At the TPSS level, Zn3Pb5Se4Te4 (Cm) shows a mean electron effective mass of 0.47 electron masses.

According to rVV10, monoclinic C₁₀H₁₂N₂ (No. 14) (under an applied pressure of 2 GPa) has a mean electron effective mass of 1.22 electron masses.

At the HSE06 level, orthorhombic BaSrRhH₅ (No. 44) (uniaxial strain ε = -1.2% along [100]) shows a mean electron effective mass of 0.62 electron masses.

According to mBJ, monoclinic Ga₂Al₄P₃As₃ (No. 6) has a mean electron effective mass of 0.40 electron masses.

At the LDA level, C12H16Cl4N2O6Pt (P-1) (at 4 GPa) shows a mean electron effective mass of 1.12 electron masses.

At the GGA-PBEsol level, monoclinic In₂SnBr₄ (No. 12) (remark: doubtful) shows a mean electron effective mass of 0.60 electron masses.

According to r²SCAN, chalcopyrite CuGaTe₂ (No. 122) (uniaxial strain ε = -0.5% along [110]) has a mean electron effective mass of 0.07 electron masses.

At the r2SCAN+D3(BJ) level, Hf3S5Se (Cm) (+1.5% shear strain between [010] and [100]) (remark: doubtful) shows a mean electron effective mass of 0.59 electron masses.

At the optB88-vdW level, orthorhombic CdZnSnO₄ (No. 51) shows a mean electron effective mass of 0.15 electron masses.

At the GGA-PBEsol level, rhombohedral Pb₂Zn₃Se₅ (No. 160) (under an applied pressure of 3 GPa) shows a mean electron effective mass of 0.64 electron masses.

At the revTPSS level, Ag3P11 (Cm) (at 4.5 GPa) shows a mean electron effective mass of 0.43 electron masses.

At the r2SCAN-L level, AgZn2GaS4 (Aem2) shows a mean electron effective mass of 0.18 electron masses.

At the r²SCAN level, Cs2TlAs (Amm2) shows a mean electron effective mass of 0.68 electron masses.

According to HSE06+D3, triclinic H₂InCl₅ (No. 1) (at the lattice parameters of H₂GaCl₅) has a mean electron effective mass of 0.77 electron masses.

According to r²SCAN, monoclinic CaSn₂O₅ (No. 15) has a mean electron effective mass of 0.32 electron masses.

According to GGA-PBEsol, tetragonal CsRbK₂Ca₄P₄ (No. 107) has a mean electron effective mass of 0.28 electron masses.